SiO<sub>2</sub>(101) (α-cristobalite, 4.9 single silanols/nm²), band of the Si-O stretch of OH bonded to Si (mixed with the bend of OH bonded to Si; motion of the slab's own bonds; 6 modes per cell) at the reacting site before the step O-H* + SiMe3(OEt) → O-SiMe2(OEt)* + CH4, simulation cell of 1.6 nm² | rev-vdW-DF2 | mean length of the stretching bonds 1.645 Å
gallium zinc oxide (amorphous, 2 Ga per 1 Zn), O atom (bonded to 2 Ga and 1 Zn at 1.82 to 1.95 Å), defect-free quenched configuration #3 | r2SCAN meta-GGA (remark: such values missed their lab check; a learned potential made the glass) | quadrupole coupling C_Q of ¹⁷O 4.90 MHz | field-gradient asymmetry η 0.48